First-principles data

Task: estimate the r2SCAN, averaged at 300 K result for TlAlF6 (R-3).
Answer: mean hole mass 3.88 mₑ

Q: What does r2SCAN+rVV10, averaged at 300 K give for Rb2SnCl6 (Fm-3m)?
A: The mean hole mass is 2.01 mₑ.